DFT results

Q: What does phonons alone in r2SCAN, at 300 K give for rhombohedral Fe7CoAl2Si6 in R-3m (spin-orbit: if heavy)?
A: The phonon-limited electrical resistivity at 300 K is 3.26 μΩ·cm and the electronic mean free path ℓ at T = 300 K from r²SCAN, with any spin–orbit coupling correction included is 74.7 nm.

Q: What does phonons alone in r2SCAN, at 300 K give for rhombohedral TiNbC2 in R-3m (spin-orbit: if heavy)?
A: The phonon-limited electrical resistivity at 300 K is 18.84 μΩ·cm and the electronic mean free path ℓ at T = 300 K from r²SCAN, with any spin–orbit coupling correction included is 5.6 nm.

Task: estimate the the Boltzmann equation for a metal (on r2SCAN's electron-phonon coupling, with PBEsol's spin-orbit correction) result for hexagonal TaNbC2 in P6_3/mmc (spin-orbit: if heavy).
Answer: phonon-limited electrical resistivity at 300 K 39.99 μΩ·cm, phonon-limited resistivity at 300 K along the most conductive direction (r2SCAN, with any spin-orbit correction) 35.84 μΩ·cm, resistivity anisotropy ρ_max/ρ_min (r2SCAN, with any spin-orbit correction) 1.18, electronic mean free path ℓ at T = 300 K from r²SCAN, with any spin–orbit coupling correction included 8.3 nm, r2SCAN Drude scattering time τ of electrons at 300 K, including any SOC correction 16.5 fs and r2SCAN resistivity of a square wire of width 8 nm at 300 K, including any spin-orbit correction 65.5 μΩ·cm

Task: estimate the phonons alone in r2SCAN, at 300 K result for tetragonal NbZn2Ga in P4/mmm (spin-orbit: if heavy).
Answer: phonon-limited electrical resistivity at 300 K 7.09 μΩ·cm and electronic mean free path ℓ at T = 300 K from r²SCAN, with any spin–orbit coupling correction included 25.3 nm

Task: estimate the the Boltzmann equation for a metal (on r2SCAN's electron-phonon coupling, with PBEsol's spin-orbit correction) result for ScHfB4 in P6/mmm (spin-orbit: if heavy).
Answer: phonon-limited electrical resistivity at 300 K 7.49 μΩ·cm, phonon-limited resistivity at 300 K along the most conductive direction (r2SCAN, with any spin-orbit correction) 7.23 μΩ·cm, resistivity anisotropy ρ_max/ρ_min (r2SCAN, with any spin-orbit correction) 1.12, electronic mean free path ℓ at T = 300 K from r²SCAN, with any spin–orbit coupling correction included 17.7 nm, r2SCAN Drude scattering time τ of electrons at 300 K, including any SOC correction 21.6 fs and r2SCAN resistivity of a square wire of width 8 nm at 300 K, including any spin-orbit correction 19.5 μΩ·cm

Task: estimate the phonons alone in PBEsol, with the spins held in order, at 300 K result for cubic ZrTiFe4 in F-43m.
Answer: phonon-limited electrical resistivity at 300 K 34.77 μΩ·cm and electronic mean free path ℓ (300 K, phonon scattering only) 3.9 nm

Q: What does phonons alone in r2SCAN, at 300 K give for hexagonal CaCu2Ga in P6_3/mmc (spin-orbit: if heavy)?
A: The phonon-limited electrical resistivity at 300 K is 9.06 μΩ·cm and the electronic mean free path ℓ at T = 300 K from r²SCAN, with any spin–orbit coupling correction included is 12.4 nm.

Q: What does phonons alone in PBEsol, with the spins held in order, at 300 K give for cubic Fe2Ni3Pt3 in Im-3m?
A: The phonon-limited electrical resistivity at 300 K is 4.53 μΩ·cm and the electronic mean free path ℓ (300 K, phonon scattering only) is 37.8 nm.